Task: estimate the r²SCAN result for Pt₄AgZn₈ (#25).
Answer: mean Bader atomic volume of platinum 19.8 Å³, mean Bader atomic volume of silver 16.9 Å³ and mean Bader atomic volume of zinc 12.1 Å³

Task: estimate the r²SCAN result for Mg₂Zn₃Ge (#166).
Answer: mean Bader atomic volume of magnesium 7.0 Å³, mean Bader atomic volume of zinc 19.6 Å³ and mean Bader atomic volume of germanium 30.3 Å³

Q: What does r2SCAN+rVV10 give for Cs₂TlHCl₆ (#107)?
A: The mean Bader atomic volume of cesium is 37.8 Å³, the mean Bader atomic volume of thallium is 18.6 Å³, the mean Bader atomic volume of hydrogen is 4.0 Å³ and the mean Bader atomic volume of chlorine is 31.8 Å³.

Task: estimate the r²SCAN result for NaLi₆TaO₆ (#166).
Answer: mean Bader atomic volume of sodium 9.9 Å³, mean Bader atomic volume of lithium 2.8 Å³, mean Bader atomic volume of tantalum 9.0 Å³ and mean Bader atomic volume of oxygen 16.7 Å³

Q: What does r²SCAN give for Sc₄SnCBi (#63)?
A: The mean Bader atomic volume of scandium is 12.1 Å³, the mean Bader atomic volume of tin is 42.6 Å³, the mean Bader atomic volume of carbon is 16.9 Å³ and the mean Bader atomic volume of bismuth is 42.5 Å³.

Task: estimate the r²SCAN result for YFe₂Si₂B (#123).
Answer: mean Bader atomic volume of yttrium 14.2 Å³, mean Bader atomic volume of iron 11.5 Å³, mean Bader atomic volume of silicon 17.1 Å³ and mean Bader atomic volume of boron 9.6 Å³

Task: estimate the r²SCAN result for PtAg3 (P4/mmm).
Answer: mean Bader atomic volume of platinum 18.1 Å³ and mean Bader atomic volume of silver 16.1 Å³

Q: What does r2SCAN+rVV10 give for Fr₂KTaPo₄ (#121)?
A: The mean Bader atomic volume of francium is 45.4 Å³, the mean Bader atomic volume of potassium is 25.4 Å³, the mean Bader atomic volume of tantalum is 21.1 Å³ and the mean Bader atomic volume of polonium is 60.5 Å³.